Computed values

DFT (r2SCAN) run on TaWSiC₃ in P3m1, #156 (remark: without LO-TO splitting) finished: highest zone-center phonon frequency = 758 cm⁻¹
DFT (PBEsol) run on MgZrIrRh in F-43m, #216 finished: resistivity at 300 K = 10.5 μΩ cm
hybrid DFT (HSE06) run on Zn2SnS4 in I-42m finished: calculated band gap = 2.89 eV
DFT (PBEsol) run on Ba₆GeO₈ in Fm-3m, #225 (remark: doubtful) finished: static dielectric constant = 37.3
AM05 run on Ti3NbAl4 in Pm (remark: doubtful: it includes the strain energy of another functional's geometry) finished: energy of mixing from TiAl and NbAl in the Pnma structure = -4.740 meV/atom
rVV10 run on TiMoS₂Te₂ in P3m1, #156 finished: calculated band gap = 0.00 eV
RS-DDH run on BaSrGa4O8 in P-31m, on the lattice of BaSrAl4O8 finished: calculated band gap = 6.11 eV
PET-MAD-S 1.6 (machine-learned potential) run on Mo₂RuIr₅Al₄ in I4/mmm, #139 finished: volume = 13.9 Å³ per atom
hybrid DFT (HSE06) run on Ti₂W₃N₅ in P-6m2, #187 (remark: doubtful: it includes the strain energy of another functional's geometry) finished: formation energy = -0.86 eV per atom
DFT (r2SCAN) run on Nb₂C in P-31m, #162, on the lattice of W2C finished: resistivity at 300 K = 27.2 μΩ cm [experiment: unstrained Nb2C (hcp, P63/mmc): resistivity = 65 μΩ cm (298 K)]
DFT (LDA) run on HfTaAsP in P6₃mc, #186 (remark: doubtful: it includes the strain energy of another functional's geometry) finished: formation energy = -0.94 eV per atom
r²SCAN+D3(BJ) run on Se₂S in C2, #5 (remark: doubtful: it relaxed to a cell whose proportions differ from the given one's by over 8%) finished: volume = 26.3 Å³ per atom
DFT (r2SCAN) run on AgIrS2 in R3m, on the lattice of KIrS2 (remark: doubtful) finished: mean electronic relative permittivity = 15.62, long-wavelength refractive index (mean over directions) = 3.952
hybrid DFT (HSE06) run on K₂LiBi in Cmcm, #63 finished: volume = 37.5 Å³ per atom
QSGW run on LiSrSb in P-6m2 finished: calculated smallest direct gap = 2.061 eV
DFT (PBEsol) run on BeHg₄STe₄ in Imm2, #44 (remark: without LO-TO splitting) finished: highest zone-center phonon frequency = 404 cm⁻¹
r²SCAN+rVV10 run on TaWS₃Te in P3m1, #156 finished: formation energy = -0.88 eV per atom
optB86b-vdW run on In₃Te₄ in R-3m, #166 finished: density of states within about 0.2 eV of the Fermi level = 0.251 states/eV per atom
DFT (PBEsol) run on Rb₂LiRhBr₆ in P-3m1, #164, +3% uniaxial strain along [11-20], other dimensions held finished: static dielectric constant = 9.0
DFT (LDA) run on rocksalt SnSe in Fm-3m, #225, -4.5% uniaxial strain along [111] finished: lowest optical phonon at the zone centre (negative if imaginary) = 38.00 cm⁻¹
DFT (r2SCAN) run on NaAlSiO₄ in I-4, #82 finished: formation energy = -3.02 eV per atom [experiment: NaAlSiO4 (phase not stated): formation enthalpy = -2094.7 kJ/mol (298 K)]
rVV10 run on Y₄Ga₂N in I4/mmm, #139 finished: density of states within about 0.2 eV of the Fermi level = 0.506 states/eV per atom
DFT (r2SCAN) run on LiZnPO₄ in I-4, #82, +1% uniaxial strain along [100] finished: calculated band gap = 4.90 eV
HISS run on Sb4Te4SeS in P2/m finished: calculated smallest direct gap = 0.549 eV
DFT (r2SCAN) run on Si₂GeC in Cm, #8 finished: mean distance from C to its 4 nearest neighbours = 2.008 Å
DFT (LDA) run on SrPdP in I4₁md, #109 finished: density of states within about 0.2 eV of the Fermi level = 0.422 states/eV per atom, shear modulus (Hill average) = 39.71 GPa, Young's modulus (Hill average) = 104.2 GPa, elastic constant C11 = 127.9 GPa, elastic constant C12 = 60.63 GPa, elastic constant C13 = 74.00 GPa
DFT (PBEsol) run on ordered Cs₀.₇₅Rb₀.₂₅Cl in Cmmm, #65 finished: bulk modulus = 15 GPa
DFT (r2SCAN) run on B19 VPt in Pmma finished: density of states within about 0.2 eV of the Fermi level = 0.950 states/eV per atom, mean Fermi velocity = 3.365 10⁵ m/s
r²SCAN+rVV10 run on W₂Nb₃C₅ in P-6m2, #187 finished: calculated band gap = 0.00 eV
DFT (r2SCAN) run on HfZnGa₂ in P4/mmm, #123, on the lattice of TiZnGa2 finished: resistivity from phonons at 300 K (in the basal plane) = 5.805 μΩ cm, resistivity from phonons at 300 K (along c) = 5.132 μΩ cm, electron-phonon coupling constant λ = 0.196, electrons' mean free path at 300 K = 24.51 nm
DFT (r2SCAN) run on MgCd₃STe₃ in Amm2, #38 finished: formation energy = -0.72 eV per atom
PET-MAD-S 1.6 (machine-learned potential) run on Ca₂YCu₃ in P4/mmm, #123 finished: formation energy = -0.10 eV per atom